DFT results

Task: estimate the DFT (r2SCAN) result for Al3Ga5N8 (P3m1, No. 156).
Answer: volume 11.0 Å³/atom

Task: estimate the DFT (PBEsol) result for AuTi3N (Pm-3m, No. 221) ((001)-plane biaxial strain: +3%, cell clamped out of plane).
Answer: net magnetic moment 0.14 μB/atom

Q: What does DFT (LDA) give for AgYMg2 (F-43m, No. 216)?
A: The volume is 20.7 Å³/atom.

Q: What does DFT (PBEsol) give for Ca2Si3 (C2/m, No. 12)?
A: The calculated band gap is 0.00 eV.

Task: estimate the DFT (PBEsol) result for ZnZr3 (Pmmm, No. 47).
Answer: lattice constant a 3.122 Å, lattice constant b 3.838 Å, lattice constant c 6.614 Å, density 7.103 g/cm³ and mean distance to the nearest neighbour 2.946 Å

Task: estimate the DFT (PBEsol) result for Au3La3Sb2AsH3 (R3, No. 146).
Answer: formation energy -0.80 eV/atom

Task: estimate the hybrid DFT (HSE06) result for ZnCo2Ge2 (P-3m1, No. 164).
Answer: formation energy 0.12 eV/atom

Q: What does hybrid DFT (HSE06) give for ScCd2Ge (P4/mmm, No. 123) (lattice parameters set to Mg2ScGe values) (remark: doubtful)?
A: The mean Fermi velocity is 9.551 10⁵ m/s.

Task: estimate the hybrid DFT (HSE06) result for GaBiSeO6 (P312, No. 149) (lattice parameters set to BiGaTeO6 values).
Answer: calculated band gap 2.85 eV

Task: estimate the MACE-MPA-0 (machine-learned potential) result for ZnAu2InBa (I-4m2, No. 119).
Answer: lowest optical phonon at the zone centre (negative if imaginary) 48.24 cm⁻¹

Task: estimate the PET-OMat-S (machine-learned potential) result for InCdCrF6 (P312, No. 149) (remark: without LO-TO splitting).
Answer: highest zone-center phonon frequency 471 cm-1

Q: What does DFT (PBEsol) give for Zn2HgMgSe4 (P-4m2, No. 115)?
A: The volume is 24.8 Å³/atom.